[r2SCAN with spin–orbit coupling] monoclinic B₂F₄ in P2₁/c: VB spin splitting = 0.00 meV, valence-band spin-splitting coefficient α = 0.00 eV Å, SOC-induced conduction-band spin splitting = 0.00 meV, SOC-induced spin-splitting parameter α (conduction band) = 0.00 eV Å